r2SCAN run on TiTa3 (Fm-3m, No. 225) finished: bulk modulus B = 169 GPa